Simulation summary

| Compound | Space group | System | Functional | Remark | Result |
|---|---|---|---|---|---|
| amorphous oxide of Ga and Zn in the atomic ratio 1:1 | - | O atom (bonded to 3 Ga and 1 Zn; 3.37 Å from the defect) at an O vacancy holding one H (charge +1; as H on metal; the missing O was bonded to 2 Ga and 2 Zn; nearest metals Ga at 1.8 Å, Ga at 2.1 Å, Zn at 2.4 Å, Zn at 2.4 Å and Zn at 3.5 Å) | LAK on r2SCAN geometries | such values missed their lab check; a learned potential made the glass | quadrupole coupling C_Q of ¹⁷O 2.98 MHz |
| GaAs | - | vacancy–S defect pair (V(Ga)–S(As)), charge 0, C3v symmetry | PBEsol at r2SCAN's lattice | the ground state's spin is unsure; another spin is lower in r2SCAN | mean distance from S to 3 Ga neighbours (for the defect's S, 64-site cell, one k-point) 2.377 Å |
| Pt | - | vacancy-mediated Ni diffusion on the Pt sublattice, path: the lowest for long-range travel | RPBE | a rival form or path lies close; the same calculation in PBEsol missed its lab check | lowest principal value of the saddle's elastic dipole less the ground state's orientation average (positive if it expands the crystal) 0.5 eV; middle principal value of the saddle's elastic dipole less the ground state's orientation average (positive if it expands the crystal) 1.6 eV; highest principal value of the saddle's elastic dipole less the ground state's orientation average (positive if it expands the crystal) 7.7 eV |
| AlN(10-10) surface with each top-layer Al capped by one OH and each top-layer N by one H | - | band of the antisymmetric Al-N stretch of NH bonded to three Al (one mode per cell) at the reacting site after the step O-H* + HfCl4 → O-HfCl3* + HCl, 0.9 nm² cell | HSE06-D3(BJ) | the product may have lower forms | mean length of the stretching bonds 1.877 Å |
| α-cristobalite SiO2 (101) with silanol number α_OH = 4.9 nm⁻² (single silanols) | - | C atom (in a molecule with no bond to the surface; bonded to 2 H and 2 C; one of 2 alike) of intact adsorbed BuSH, coverage 0.61 per nm² | r2SCAN ΔSCF on r2SCAN+rVV10 geometries | not checked against measurements | core-level C 1s binding-energy shift (relative to C bonded to 2 H and 2 C in gaseous BuSH, the lower in binding energy of 2 such) -0.43 eV; initial-state part of the C 1s shift (relative to C bonded to 2 H and 2 C in gaseous BuSH, the lower in binding energy of 2 such) 0.17 eV; final-state (screening) part of the C 1s shift (relative to C bonded to 2 H and 2 C in gaseous BuSH, the lower in binding energy of 2 such) -0.60 eV |
| ZrSi2 | Cmcm | Re dissolved, rich limits set by the pure elements or spontaneous vacancies, ignoring other compounds | PBEsol on r2SCAN geometries | the same calculation in r2SCAN missed its lab check; this route is in doubt | equilibrium activation energy of diffusion by Zr vacancies, from its most stable site (Zr-rich) 9.91 eV; equilibrium activation energy of diffusion by Zr vacancies, from its most stable site (Si-rich) 5.35 eV |
| an O vacancy with added H near the interface of orthorhombic Hf0.5Zr0.5O2(100) on amorphous SiO2 | - | 5.7 Å into the amorphous SiO2 from interface 1 | HSE06 | one site in one model; a metastable level; the passivant doesn't stay bonded at the defect; its depth differs with its charge; this method missed its lab check | transition level above valence band of orthorhombic Hf0.5Zr0.5O2 (+2/+1) 1.03 eV |
| Al(CH3CH(CH2)CH3)3* decomposition to Al(CH3CH(CH2)CH3)2* and CH3CH(CH2)CH3* on the Al/Ru-terminated (110) surface of RuAl | - | - | harmonic transition-state theory on RPBE//rev-vdW-DF2 | - | log10 of the forward rate constant in s⁻¹ (200 °C) 13.0; log10 of the forward rate constant in s⁻¹ (300 °C) 13.1; log10 of the forward rate constant in s⁻¹ (400 °C) 13.1; log10 of the backward rate constant in s⁻¹ (300 °C, per site at unit coverages) 8.2; log10 of the reaction probability per collision from the gas (300 °C) -5.3 |
| reaction Ru(CH3)Cp(CO)2* → RuCp(CO)2* + CH3* on Ru(0001) precovered with 10.1 O per nm² | - | 1.59 nm² cell | rev-vdW-DF2 | this method missed its lab check on clean surfaces' barriers | activation barrier from the adsorbed reactant 1.17 eV |
| Si dangling bond back-bonded to three Si atoms near the SiO2/Si(001) interface (model 3) | - | 0.8 Å into the Si from interface 2, total charge 0, reaction: Si• + NH3 → Si-NH2 + H | HISS | one path at one site in one model; the bonds that change differ from those named; the released atom ends up bonded, not free; not checked against measurements | energy of the transition state relative to the neutral dangling bond alone and NH3 in the gas 1.54 eV |
| amorphous oxide of In and Zn in the atomic ratio 2:1 | - | O atom (bonded to 1 In and 3 Zn; 2.95 Å from the defect) at interstitial H (charge +1; as a hydroxyl; nearest metals Zn at 2.4 Å, In at 2.6 Å, In at 2.7 Å, In at 2.7 Å and Zn at 3.0 Å) | r²SCAN | such values missed their lab check; a learned potential made the glass; includes a lasting rearrangement of the glass | quadrupole coupling C_Q of ¹⁷O -2.20 MHz; field-gradient asymmetry η 0.47 |
| a-Ga2O3 | - | O atom (neighbours Ga at 1.81 Å (which has 4 O), Ga at 1.86 Å (5 O), Ga at 2.08 Å (4 O); 2.18 Å from the defect) at an O vacancy (charge 0; the missing O was bonded to 3 Ga; nearest metals Ga at 1.4 Å, Ga at 1.7 Å, Ga at 2.3 Å, Ga at 3.0 Å and Ga at 3.6 Å) | HSE06 on r2SCAN geometries | such values missed their lab check; a learned potential made the glass | quadrupole coupling C_Q of ¹⁷O 4.31 MHz; field-gradient asymmetry η 0.68 |
| an extra La atom in amorphous Zn2SiO4 | - | Fermi level at mid-gap | HSE06 on r2SCAN geometries | not checked against measurements; a learned potential made the glass | most stable charge state 3 e |
| single Al atom adsorbed at the B step edge (triangular microfacet) of Pd(111) | - | - | r2SCAN+rVV10 | the adatom is metastable, as it's lower once it enters or rearranges the surface; the slab's magnetism may be an artefact | energy at the step's foot relative to the terrace -1.013 eV |
| C | Fd-3m | Ag on a lattice site (Ag(C)), net spin 3 μB at charge 0 and 2 μB at charge -1 | r²SCAN | the spin is unsure; this method missed its lab check | transition level above valence band (0/-1) 2.90 eV; transition level below conduction band (0/-1) 1.46 eV |
| TaH3Br2···AlH2Br product complex formed by gas-phase ligand exchange between TaH2Br3 and AlH3 | - | singlet | PW6B95-D3(BJ)//ωB97X-D3(BJ) | not checked against measurements | enthalpy at 298 K relative to the separated reactants -170.5 kJ/mol |